DFT results

According to rev-vdW-DF2//r²SCAN+rVV10, butanal adsorbed on amorphous SiO2 with a methylated surface, used as a model of SiOCH, having 2.8 Si-CH3 and 1.4 OH per square nanometer (1.45 nm² surface unit cell) (remark: not checked against measurements; one patch of a glass that a learned potential made; the slab may have a lower form) has a molecular adsorption energy (negative if bound) of -0.80 eV.